Ga3AlP2As2 in R3m, rhombohedral, neutral arsenic-on-phosphorus antisite (site 2 of 2), 32-site supercell, all Δμ = 0 relative to the elemental phases by PBEsol+D3(BJ) (remark: doubtful: it includes the strain energy of another functional's geometry) => formation energy E_f 0.11 eV
Sn2Ge3Si3 in Pm, neutral Sn vacancy (site 1 of 2), 32-atom cell, from the pure elements by WC (remark: doubtful: it includes the strain energy of another functional's geometry) => formation energy E_f 1.66 eV
Li3Ag in Fm-3m, cubic, neutral silver vacancy defect, Ag-rich environment, 32 atoms per supercell by PBE+D3(BJ) (remark: doubtful: it includes the strain energy of another functional's geometry) => formation energy E_f 1.21 eV
SnGe2SeTe2 in Cm, monoclinic, neutral tellurium vacancy defect (site 2 of 2), 24-site supercell, all Δμ = 0 relative to the elemental phases by MACE-MPA-0 (machine-learned potential) => formation energy E_f 1.66 eV
TiO2 in C2221, orthorhombic, neutral oxygen vacancy defect (site 1 of 3), O-rich environment, 36 atoms per supercell by LDA => formation energy E_f 6.38 eV
wurtzite SiC, neutral carbon vacancy defect, +1.5% biaxial (0001) strain, 36-atom supercell, C-rich conditions by SevenNet-0 (machine-learned potential) => formation energy E_f 3.21 eV
NaBaCeAsO6 in F-43m, neutral Na vacancy, 40-atom cell, from the pure elements by GGA-PBEsol => formation energy E_f 3.85 eV
La3Al3N2O6 in Cm, monoclinic, neutral aluminum vacancy defect (3-fold site), 28-site supercell, all Δμ = 0 relative to the elemental phases by r²SCAN (remark: doubtful: it includes the strain energy of another functional's geometry) => formation energy E_f 8.74 eV
rhombohedral Al4C3, neutral native carbon interstitial, C-rich environment, 28 atoms per supercell by LDA => formation energy E_f 3.56 eV
In2AlN3 in P3m1, trigonal, neutral indium vacancy defect (site 1 of 2), 24-site supercell, all Δμ = 0 relative to the elemental phases by LAK (remark: doubtful: it includes the strain energy of another functional's geometry) => formation energy E_f 6.26 eV
K2MnPI in Ima2, orthorhombic, neutral native potassium interstitial, 30-site supercell, all Δμ = 0 relative to the elemental phases by GGA-PBE (remark: not the ground state) => formation energy E_f -0.02 eV
NbMoSe4 in P-6m2, hexagonal, neutral native niobium interstitial, 24-site supercell, all Δμ = 0 relative to the elemental phases by GGA-PBE (remark: doubtful: it includes the strain energy of another functional's geometry) => formation energy E_f 1.20 eV